First-principles data

When CoNSr(1 0 1) surface (P42/mmc, No. 131) is calculated with r²SCAN, the surface formation energy is 1.1 J m⁻². We ran r²SCAN on spinel In2O4Zn(1 0 0) surface (remark: may be polar) and found that its surface formation energy is 1.5 J m⁻². When Cl2LiO4Sb3(0 0 1) surface (Amm2, No. 38) is calculated with r²SCAN (remark: may be polar), the surface formation energy is 0.4 J m⁻². We ran r²SCAN on the (100) surface of ThRuSi2 (P21/m) and found that its surface formation energy is 1.6 J m⁻².